First-principles data

Q: What does HSE06 give for cubic tin(IV) selenite (Sn(SeO3)2) [Pa-3]?
A: The theoretical E_gap is 4.8 eV.

Q: What does r²SCAN+rVV10 give for a (10-10)-oriented surface of trigonal GdN72W3 [P3]?
A: The surface energy σ is 0.1 J/m².

Task: estimate the r²SCAN+rVV10 result for monoclinic As3Sb [Cm].
Answer: E_f 0.0 eV/atom

Task: estimate the r2SCAN result for monoclinic Ba2Ir3O8 [C2/m].
Answer: shear modulus 34 GPa and Young's modulus E 94 GPa

Task: estimate the r2SCAN result for the (10-10) surface of SrBAsO5 [P31].
Answer: surface energy σ 0.6 J/m²

Task: estimate the r²SCAN+rVV10 result for cubic Pt2Sn3Zr [Pn-3m].
Answer: magnetic moment 0.0 μB per atom

Q: What does r²SCANh give for trigonal Ga11In12P23Si2 [P3m1]?
A: The theoretical E_gap is 0.6 eV.

Q: What does r2SCAN give for Ti2ZnSb3 [R3m]?
A: The shear modulus is 26 GPa and the Young's modulus E is 70 GPa.

Task: estimate the PBEsol result for beta-tungsten monoboride [Cmcm].
Answer: E_f -0.4 eV/atom
Experiment gives WB (tetragonal, I41/amd) a formation enthalpy of -66.1 kJ/mol (298 K).

Q: What does r2SCAN give for W2Co3Si [P63/mmc]?
A: The transport spin polarization (negative if minority spins dominate) is 17 %, the smallest principal plasma frequency is 2.66 eV, the maximum directional plasma frequency ω_p,max is 3.32 eV, the product of bulk resistivity and electron mean free path is 14.0 10⁻¹⁶ Ω m², the ρλ figure of merit along the optimum axis is 11.3 10⁻¹⁶ Ω m² and the resistivity–mean free path product along the least favorable axis is 15.8 10⁻¹⁶ Ω m².

Task: estimate the r2SCAN result for a (100)-oriented surface of tetragonal AsBrS2Zn4 [I-4].
Answer: surface energy σ 0.7 J/m²

Q: What does HSE06 give for orthorhombic CaCu2O4 [Fmmm]?
A: The theoretical E_gap is 2.1 eV.

Q: What does r2SCAN give for hexagonal N2NbRe2 [P63/mmc]?
A: The density is 14.65 g/cc, the cohesive energy of the solid is 6.77 eV/atom and the DOS at E_F is 0.221 per eV per atom.

Task: estimate the r2SCAN result for monoclinic C9GdHf16N36V [Cm].
Answer: V/N 12 Å³/atom

Task: estimate the r²SCAN+rVV10 result for tetragonal Ac5BaTe8 [I-4].
Answer: V/N 36 Å³/atom

Task: estimate the HSE06 result for orthorhombic Br2Na5PS4 [Amm2].
Answer: theoretical direct gap E_g^dir 3.89 eV and theoretical E_g (with SOC) 3.86 eV